Simulation summary

## 2H-WTe2 [P63/mmc]
optB88-vdW results
V/N: 27.3 Å3/atom